ZnF₂(110), ligand transfer F* + Al(CH3)3 → CH3* + AlF(CH3)2, which hands CH3 to a top Zn atom (originally bonded to 5 F), surface area of 1.65 nm² per cell / ωB97M-V//r2SCAN+rVV10 (remark: r2SCAN+rVV10 missed its lab check on barriers; a lower path may exist; no saddle was found; the barrier may be largely the molecule's release from another site) / activation barrier relative to the adsorbed state: 1.84 eV